Hf$_{2}$Bi (space group #139) was studied in r²SCAN, where its lattice constant a equals 4.305 Å, its lattice constant c equals 15.19 Å, its density equals 13.35 g/cm³, its mean distance to the nearest neighbour equals 3.004 Å and its mean distance from Hf to its 4 nearest neighbours equals 3.038 Å.
Within r²SCAN, a nanosheet of LaFI$_{2}$ is found to have a lattice constant a of 4.308 Å and a height between the outermost atoms of 4.455 Å.
Within r²SCAN, RhCo$_{4}$ (space group #166) is found to have a lattice constant a of 2.558 Å, a lattice constant c of 30.82 Å, a density of 9.659 g/cm³, a mean distance to the nearest neighbour of 2.492 Å and a shortest distance between two atoms of 2.475 Å.
Cu$_{Au}$ in PdAu (space group #12) (1 in 18) was studied in r²SCAN, where its lattice constant a equals 9.392 Å, its lattice constant b equals 2.844 Å, its lattice constant c equals 4.883 Å, its mean distance from the doped site to its 12 nearest neighbours equals 2.790 Å and its change in volume per atom equals -0.898 %.
Within PBEsol, Rh$_{Li}$ in ferroelectric lithium metatantalate (space group #161) (1 in 8) is found to have a lattice constant a of 5.142 Å, a lattice constant c of 13.90 Å, a mean distance from the doped site to its 6 nearest neighbours of 2.255 Å and a change in volume per atom of 1.084 %.
Cr$_{Al}$ (next to 9 Al and 3 Mn) in gamma2-Mn$_{5}$Al$_{8}$ (space group #160) (1 in 16) was studied in r²SCAN (remark: doubtful), where its lattice constant a equals 12.84 Å, its lattice constant c equals 7.825 Å, its mean distance from the doped site to its 12 nearest neighbours equals 2.622 Å and its change in volume per atom equals 0.013 %.
Within r²SCAN, Ra$_{2}$ZrSnO$_{6}$ (space group #225) is found to have a lattice constant a of 8.420 Å.
As$_{Si}$ in Ge$_{5}$Si (space group #12) (1 in 6) was studied in r²SCAN, where its lattice constant a equals 13.26 Å, its lattice constant b equals 4.000 Å, its lattice constant c equals 11.30 Å, its mean distance from the doped site to its 4 nearest neighbours equals 2.511 Å and its change in volume per atom equals 1.397 %.
Within PBEsol, double perovskite Ba$_{2}$TmNbO$_{6}$ is found to have a lattice constant a of 8.366 Å.
Within PBEsol, Au$_{4}$GeBi$_{2}$ (space group #11) is found to have a lattice constant a of 6.710 Å, a lattice constant b of 6.145 Å and a lattice constant c of 7.622 Å.
Within r²SCAN, In2GaAlO6 (space group P1) is found to have a lattice constant a of 3.196 Å, a lattice constant b of 5.949 Å and a lattice constant c of 6.362 Å.
rock-salt plutonium monosulphide was studied in PBEsol, where its lattice constant a equals 5.507 Å. In experiments on it, a = 5.54 Å (NaCl type).